Simulation summary

1. (101) surface of anatase (I41/amd) TiO2, with water at a chemical potential of -1.0 eV from a free molecule's energy at 0 K, lowest termination found: r2SCAN+rVV10 (remark: this method missed its lab check) surface energy 0.83 J/m²
2. (011) face of Hf0.5Zr0.5O2 in the monoclinic P21/c phase, with water at a chemical potential of -1.5 eV from a free molecule's energy at 0 K, lowest termination found: r2SCAN+rVV10 (remark: this method missed its lab check) surface energy 1.53 J/m²
3. ZrO2 (101) surface (polar orthorhombic phase, space group Pca2_1, No. 29), polar axis c, with water at a chemical potential of -1.5 eV from a free molecule's energy at 0 K, lowest termination found, mean of both sides, with H⁺ taken off on the polarization's positive face and H⁺ added on its negative one: r2SCAN+rVV10 (remark: this method missed its lab check) surface energy 1.63 J/m²
4. (110) surface of polar orthorhombic (Pmn21) HfO2, with water at a chemical potential of -1.0 eV from a free molecule's energy at 0 K, lowest termination found: r2SCAN+rVV10 (remark: this method missed its lab check) surface energy 1.02 J/m²